First-principles data

[r²SCAN] Pd at a Σ = 13 (320)[001] symmetric tilt GB in face-centred cubic Cu, one impurity atom per 0.69 nm² (remark: not checked against measurements): energy change on moving the solute from a substitutional site in bulk Cu to its most stable site on either fracture surface = -0.14 eV